DFT results

formula & symmetry & system & method & remark & result \\
\hline
Ru_i in amorphous TiO$_{2}$ & - & total charge +3, E$_{F}$ halfway between the band edges, sample mean over cells with the metal at each cell's lowest-energy site & PBEsol on r2SCAN geometries & not checked against measurements; a learned potential made the glass & solution energy with respect to elemental bulk Ru -0.01 eV; solution energy relative to a free Ru atom -7.78 eV \\
amorphous InGaZnO4 of low density (5.53 g/cm³) & - & Ga atom (bonded to 5 O at 1.89 to 2.10 Å), defect-free, quenched sample 1 & r2SCAN with semicore states & such values missed their lab check; a learned potential made the glass & ⁷¹Ga quadrupole coupling constant (C_Q) 12.4 MHz \\
gaseous BeH2 & - & name: beryllium dihydride & PBE0-D3(BJ)//ωB97X-D3(BJ) & not checked against measurements & vertical ionization energy 11.77 eV; IP_ad (cation is a complex of weakly interacting fragments) 10.33 eV \\
*CHCHCHCHCHC + *O → *CCHCHCHCHC + *OH on Rh(111) & - & - & optB88-vdW//rev-vdW-DF2 & not checked against measurements & reaction energy at infinite separation of the adsorbed species 0.09 eV \\
α-quartz SiO2(0001) with 9.7 F per nm² & - & surface Si atom (bonded to 4 O; 3.0 Å below the surface's top heavy atom; one of 7 alike) & r2SCAN ΔSCF on r2SCAN+rVV10 geometries & its lab check passed, but had no case like this & Si 2p3/2 core-electron binding energy (CEBE) relative to vacuum after calibration to a single measured line 109.80 eV; Si 2p3/2 CLS relative to the substrate component 0.12 eV; initial-state contribution to the Si 2p3/2 core-level shift relative to the substrate peak 0.01 eV; final-state term of ΔE$_{B}$(Si 2p3/2) relative to the substrate peak 0.11 eV \\
Ru(0001) (clean) & - & band of the wag of CH2 bonded to C and three Ru (mixed with the twist of CH2 bonded to C and three Ru; antisymmetric deformation of CH3 bonded to C; one mode per cell) at the reacting site before the step Et* + H* → C2H6 (earlier: C2H6 dissociates at a bond to H), 1.0 nm² surface cell & rev-vdW-DF2 & such values missed their lab check in r2SCAN+rVV10 & harmonic wavenumber 1393 cm-1 \\
adsorbed Pt5 cluster on otherwise adsorbate-free wurtzite ZnO(10-10) & - & not reacted with the substrate & PBEsol & the same calculation in r2SCAN+rVV10 missed its lab check; the flat form isn't level & energy of the heaped or upright form less the flat-lying form -0.03 eV \\
gaseous Al(AsH3)⁺ & - & singlet, cation of: (arsine)aluminium & ωB97X-D3(BJ) & - & Al partial atomic charge (Hirshfeld) 0.63 e; Hirshfeld charge on the arsine ligand 0.37 e \\
electron-induced dipolar dissociation of gaseous TaCl(NH$_{2}$) into Cl⁻ and Ta(NH$_{2}$)⁺ & - & - & B2GP-PLYP-D3(BJ)//ωB97X-D3(BJ) & not checked against measurements; a ground state's spin is unsure & thermochemical reaction threshold ΔE(0 K) 8.40 eV \\
Pt & Fm-3m & unsupported (110) film with a thickness of 1.8 nm, made, at 300 K, for charge transport in the [001] direction in a slab of 13 atomic planes & PBEsol + non-self-consistent spin-orbit coupling & not checked against measurements & ballistic conductance per unit width for a Fermi level shift of -0.2 eV 23.2 G₀/nm; ballistic conductance per unit width for a Fermi level shift of -0.1 eV 23.0 G₀/nm; ballistic conductance per unit width for a Fermi level shift of +0.1 eV 22.9 G₀/nm; ballistic conductance per unit width for a Fermi level shift of +0.2 eV 22.2 G₀/nm \\
free-standing (100) slab of tetragonal (P42/nmc) ZrO$_{2}$ with 8 cation layers & - & orientation given for a 3.6 × 3.6 × 5.2 Å bulk cell, excess oxygen bound as peroxide, 3 O per 37 Å² cell on each surface & r2SCAN+rVV10 & not checked against measurements; it may have no barrier to the lower form; only metastable & effective co-ordination number of cation layer 1, counting inwards from each face and averaging the two 7.1; effective co-ordination number of cation layer 2, counting inwards from each face and averaging the two 7.3; effective co-ordination number of cation layer 3, counting inwards from each face and averaging the two 6.8; effective co-ordination number of cation layer 4, counting inwards from each face and averaging the two 6.8 \\
intermetallic Al$_{3}$Sc(111) surface & Pm-3m & - & RPBE//rev-vdW-DF2 & not checked against measurements & E$_{surf}$ 1.09 J/m² \\
isolated neutral Ag–Ag diatomic system & - & lowest electronic state found, classical scattering, repulsive part of the potential, vs. center-of-mass energy & scalar-relativistic ωB97M-V & not checked against measurements & momentum-transfer cross section at 100 eV 5.29 Å²; momentum-transfer cross section at 300 eV 3.37 Å²; momentum-transfer cross section at 1000 eV 1.88 Å²; momentum-transfer cross section at 3000 eV 1.04 Å² \\
amorphous WO$_{3}$, OH coverage 4.1 nm⁻² (native WOx model) & - & tris(acetylacetonato)ruthenium adsorbed, at a gas pressure of 10 Pa, in a 1.46 nm² simulation cell & transition-state theory on r2SCAN+rVV10 & not checked against measurements; one patch of a glass that a learned potential made & log10 of the fractional coverage of physisorbed or chemisorbed intact molecules in equilibrium with the gas at 250 °C, not counting reactions -2.4 \\
splitting of Ge(OH)$_{3}$-OSiH$_{3}$ (model cluster for the oxide of SiGe) at its Ge–O bond with HF$_{2}$⁻ as the etchant in aqueous medium & - & explicit solvation by 3 further H2O, 1 mol dm⁻³ etchant, associative mechanism as an alternative to the lowest route found & ωB97M-V/C-PCM//B3LYP-D4 & this method missed its lab check; the vibrations don't confirm a saddle & largest free energy barrier at 25 °C measured from the reactants or any preceding minimum 28.2 kJ/mol \\
Si dangling bond back-bonded to three Si atoms near the HfSiO$_{4}$/Si(001) interface & - & 0.6 Å deep in Si, interface 2, bottom Si(001)/HfSiO$_{4}$ interface & HISS & one site in one model; the same calculation in HSE06 failed its lab check & thermodynamic charge-state transition energy (+1/0) from the top of the silicon valence band 0.20 eV; thermodynamic charge-state transition energy (0/-1) from the top of the silicon valence band 1.21 eV \\